Computed values

* Al(CH<sub>3</sub>O)Cl<sub>2</sub> + CH<sub>3</sub>OH → Al(CH<sub>3</sub>O)<sub>2</sub>Cl + HCl (gas-phase protonolysis): ωB97X-D3(BJ) Al-O distance (new bond in the first product) 1.67 Å, Al-O Mayer bond order (new bond in the first product) 1.22, Hirshfeld charge on the Al in the first product 0.67 e, H-Cl distance (new bond in the second product) 1.28 Å, H-Cl Mayer bond order (new bond in the second product) 0.99